- Ba3SrSc2Nb2O12 (P4mm): revPBE (remark: doubtful: it includes the strain energy of another functional's geometry) energy relative to the composition-weighted average of Ba2ScNbO6 and Sr2ScNbO6 in their P4/mmm forms 1.011 meV atom⁻¹
- BaSr3Sc2Nb2O12 (P4mm): DFT-LDA (remark: doubtful: it includes the strain energy of another functional's geometry) energy relative to the composition-weighted average of Ba2ScNbO6 and Sr2ScNbO6 in their P4/mmm forms 0.505 meV atom⁻¹